Computed values

Compound & Symmetry & Functional & Shear modulus G [GPa] & Young's modulus E [GPa] \\
\hline
FeMoO4 & Pnc2 & r2SCAN+U & 79 & 208 \\
Mn$_{11}$Pb$_2$As$_6$ & P$\bar{3}$m1 & r2SCAN & 27 & 71 \\
Ge$_2$MoO$_7$ & C2 & r2SCAN & 48 & 123 \\
YAlB$_4$ & P6/mmm & r2SCAN & 106 & 267 \\
Sc2ZnAl3 & Fmmm & r2SCAN & 73 & 173 \\
CuRu$_2$O$_6$ & Pbcn & r2SCAN+U & 60 & 161 \\
molybdenum(V) oxide & Cccm & r2SCAN+U & 22 & 55 \\
BiSnTe$_3$ & P$\bar{3}$1m & r2SCAN+rVV10 & 12 & 30 \\
molybdenum(III) bromide & P6$_3$/mcm & r2SCAN+U+rVV10 & 6 & 16 \\
Ge2MoO6 & C2/c & r2SCAN+U & 50 & 125 \\
molybdenum sulfoselenide & P$\bar{3}$m1 & r2SCAN+rVV10 & 29 & 74 \\
Rb$_8$C$_2$I$_3$Br$_3$ & R$\bar{3}$m & r2SCAN & 6 & 16 \\
Cu$_2$Mg$_3$O$_5$ & C2 & r2SCAN+U & 86 & 219 \\
W$_2$Be$_3$Si & P6$_3$/mmc & r2SCAN & 171 & 414 \\
BaRu$_2$O$_6$ & P$\bar{3}$1m & r2SCAN & 38 & 100 \\
Sc$_3$VCr$_2$CH & Fd$\bar{3}$m & r2SCAN & 45 & 118 \\
Rh$_3$Te$_8$ & R$\bar{3}$ & r2SCAN & 47 & 113 \\
Y$_2$NiRh$_3$Ge$_4$ & P$\bar{4}$m2 & r2SCAN & 68 & 176 \\
HgGaTeSeBr & Cm & r2SCAN+rVV10 & 8 & 22 \\
BiRu$_3$O$_9$ & P3c1 & r2SCAN+rVV10 & 64 & 167 \\
BaNdAgTe3 & Cmcm & r2SCAN+rVV10 & 17 & 46 \\
Ag$_2$MnSnTe$_4$ & I$\bar{4}$2m & r2SCAN+rVV10 & 12 & 33 \\
AlNb$_2$O$_6$ & P4$_2$/mnm & r2SCAN & 124 & 318 \\
Tl$_2$Mg$_3$PdO$_8$ & R$\bar{3}$m & r2SCAN & 45 & 122 \\
TaVO$_4$F$_2$ & P1 & r2SCAN & 18 & 42 \\
AlBPN & R3m & r2SCAN & 128 & 310 \\
Fe$_3$CoAl$_6$ & P4/mmm & r2SCAN & 106 & 249 \\
MnFe$_6$In$_3$GaTiO$_{18}$ & Pnn2 & r2SCAN+U & 70 & 187 \\
Mn2Co & Imma & r2SCAN & 85 & 208 \\
WBeB & P$\bar{6}$2m & r2SCAN & 140.9 & 363 \\
PbYbSnTe3 & P3m1 & r2SCAN+rVV10 & 27 & 67 \\
ReRu$_2$Ir$_5$ & P4/mmm & r2SCAN & 238 & 589 \\